Simulation summary

maricite NaCoPO4 by r2SCAN+U shifted to the HSE06 gap => RI at 589 nm (along a) 1.71, index of refraction along b at a wavelength of 589 nm 1.70, c-axis refractive index at 589 nm 1.72
K5CaTaP4 in #9 by r2SCAN+rVV10 => energy separation between the two highest valence bands 0.00 eV
Sb2As in #12 by r2SCAN+rVV10 => single-crystal elastic constant C44 15.9 GPa, single-crystal elastic constant C55 6.6 GPa, single-crystal elastic constant C66 68.6 GPa, single-crystal elastic constant C15 0.3 GPa, single-crystal elastic constant C25 -1.4 GPa, single-crystal elastic constant C35 -6.7 GPa
ordered Cs0.5Li0.5Cl in #129 by r2SCAN+rVV10 => enthalpy of formation -2.23 eV atom⁻¹
SrYAu2Ga2 in P-3m1 by r2SCAN meta-GGA => EFG tensor eigenvalue Vzz for Ga 13.3 ×10²¹ V/m², gallium electric field gradient (EFG) asymmetry parameter 0.00, magnitude of CQ(Ga) 54.8 MHz, maximum gallium nuclear quadrupole resonance (NQR) frequency 27.4 MHz
TlAcSnCl6 in #102 by r2SCAN+rVV10 => average atomic basin volume of thallium from Bader analysis 32.1 Å3, average atomic basin volume of actinium from Bader analysis 25.2 Å3, average atomic basin volume of tin from Bader analysis 22.6 Å3, average atomic basin volume of chlorine from Bader analysis 36.6 Å3
Nb3MoRu2 in #65, 99Ru Mössbauer spectrum by r2SCAN meta-GGA => δ(Ru) relative to metallic Ru 0.02 mm/s, electric quadrupole interaction parameter eQV_zz for ruthenium 0.33 mm/s, EFG tensor eigenvalue Vzz for Ru 4.26 ×10²¹ V/m², ruthenium electric field gradient (EFG) asymmetry parameter 0.07
wurtzite ZnTe in #186 by r2SCAN+rVV10 => energy separation between the two highest valence bands 0.00 eV
Hf5ZnSb3 in #193 by r2SCAN meta-GGA => atomic volume 20.2 A^3/atom
Ca3InH2 in #63 by r2SCAN meta-GGA => Ca 3d PDOS at EF (states/eV/Ca atom) 0.30, In 5s PDOS at EF (states/eV/In atom) 0.009, In 5p PDOS at EF (states/eV/In atom) 1.21, H 1s PDOS at EF (states/eV/H atom) 0.014
BaCuGaF6 in C2 by r2SCAN meta-GGA => electron density-of-states effective mass 0.66 m_e, effective density of states at the conduction band edge at room temperature 1.4e+19 cm⁻³, energy distance from the lowest conduction band to the next 2.53 eV, hole mass 16 m_e, density of states effective mass of holes 15 m_e, Nv at room temperature 1.5e+21 cm⁻³
HfZrBiP in P-3m1 by r2SCAN meta-GGA => absorptive part of the interband relative permittivity at 3 eV 17, absorptive part of the interband relative permittivity at 5 eV 9.0
KNpGeBr6 in #163 by r2SCAN+U => occupied Ge 4s band center relative to the valence band maximum -6.43 eV, occupation n_4p per Ge atom 1.6, occupation n_4p per Br atom 5.4, occupied Br 4p band center relative to the valence band maximum -2.46 eV
Zr4PtZn in #97 by r2SCAN meta-GGA => average net Bader charge per Zr atom 0.80 e, average net Bader charge per Pt atom -2.12 e, average net Bader charge per Zn atom -1.09 e
Y2ZnTiO6 in #14 by r2SCAN shifted to the HSE06 gap => E_onset (direct absorption, α = 1/μm) 4.87 eV, theoretical optical absorption onset relative to Eg 0.05 eV, E_onset (direct absorption, α = 10/μm) 5.09 eV, absorption coefficient at 589 nm from direct transitions 0.00 per μm, ideal solar cell efficiency η (thickness L = 0.5 μm, direct absorption) 0.0 %
RuSi4P4 in #1 by r2SCAN meta-GGA => B/G ratio 1.34, speed of longitudinal sound waves 8.33 km s⁻¹, transverse sound velocity 5.10 km s⁻¹, average elastic wave velocity vm 5.63 km s⁻¹, Debye temperature (ΘD) 654 K, κL,min 1.6 W m-1 K-1